[RPBE ΔSCF on r2SCAN+rVV10 geometries] pristine Al(111), surface Al atom (bonded to 9 Al, and to N of the adsorbate; level with the adsorbate-free surface's top heavy atom; one of 3 alike) beside the adsorbed product of the step NH2* → NH* + H* (earlier: NH2 is adsorbed alone), surface concentration Γ = 0.91 nm⁻² (remark: its lab check passed, but had no case like this; the product may have lower forms): E_B(Al 2p3/2) (E_F = 0, calibrated to one experimental line) = 72.92 eV, Al 2p3/2 relative binding energy (substrate line set to zero) = 0.28 eV
[r2SCAN ΔSCF on r2SCAN+rVV10 geometries] bare GaN (10-10) substrate, Al atom (in AlCl2; bonded to 2 Cl, and to 2 N and Ga of the surface) of reacted AlCl3 (split into AlCl2 (on Ga and N) and Cl (on Ga)), surface concentration Γ = 1.01 nm⁻² (remark: its lab check passed, but had no case like this; its calibration, in a metal, may not carry over; other products may be lower): Al 2p3/2 binding energy (referenced to the vacuum level of the adsorbate-free surface, calibrated to one measured line) = 79.77 eV
[HSE06 ΔSCF on r2SCAN+rVV10 geometries] clean Ge(100)-p(2×2) surface with asymmetric dimers, Al atom (bonded to O and 2 C, and to Ge of the surface) of intact adsorbed AlMe2(OiPr), surface concentration Γ = 0.78 nm⁻² (remark: its lab check passed, but had no case like this; its calibration, in a metal, may not carry over): Al 2p3/2 binding energy (referenced to the vacuum level of the adsorbate-free surface, calibrated to one measured line) = 77.50 eV
[PBEsol ΔSCF on r2SCAN+rVV10 geometries] amorphous InGaZnO4 with a surface OH density of 6.9 nm⁻², Al atom (in C3H7AlO; bonded to O, and to 3 O of the surface) of the adsorbed product of the step O-H* + O-AlMe(OiPr)* → (O)2Al(OiPr)* + CH4 (earlier: AlMe2(OiPr) monomer binds at O-H and loses Me as CH4), surface concentration Γ = 0.86 nm⁻² (remark: its lab check passed, but had no case like this; one small patch, and a learned potential made the glass; the surface is metastable, as it has a lower form; its calibration, in a metal, may not carry over; the product may have lower forms): Al 2p3/2 binding energy (referenced to the vacuum level of the adsorbate-free surface, calibrated to one measured line) = 78.79 eV
[r2SCAN ΔSCF on r2SCAN+rVV10 geometries] hydroxylated monoclinic HfO2(001), with 7.6 bridging OH per nm², Al atom (in AlCl2; bonded to 2 Cl, and to 3 O of the surface) of the adsorbed product of the step O-H* + AlCl3 → O-AlCl2* + HCl, coverage 0.95 per nm² (remark: its lab check passed, but had no case like this; its calibration, in a metal, may not carry over; the product may have lower forms): Al 2p3/2 binding energy (referenced to the vacuum level of the adsorbate-free surface, calibrated to one measured line) = 79.33 eV
[PBEsol ΔSCF on r2SCAN+rVV10 geometries] AlN(0001), with three F for every four top Al atoms, surface Al atom (bonded to 3 N, and to C of the adsorbate; 1.8 Å below the adsorbate-free surface's top heavy atom) beside reacted GaMe3 (split into C2H6Ga (on Al and F) and CH3 (on Al)), coverage 1.00 per nm² (remark: its lab check passed, but had no case like this; the slab has an unscreened polarization field; the slab's own field lowers the top's lines by roughly 0.55 eV against the substrate's; its calibration, in a metal, may not carry over; other products may be lower): Al 2p3/2 binding energy (referenced to the vacuum level of the adsorbate-free surface, calibrated to one measured line) = 80.31 eV
[PBEsol ΔSCF on r2SCAN+rVV10 geometries] bare amorphous Al2O3 substrate, surface Al atom (bonded to 5 O, and to F of the adsorbate; 0.9 Å below the adsorbate-free surface's top heavy atom) beside reacted WF6 (split into F5W (on Al and O) and F (on Al)), surface concentration Γ = 0.90 nm⁻² (remark: its lab check passed, but had no case like this; one small patch, and a learned potential made the glass; its calibration, in a metal, may not carry over; other products may be lower): Al 2p3/2 binding energy (referenced to the vacuum level of the adsorbate-free surface, calibrated to one measured line) = 80.54 eV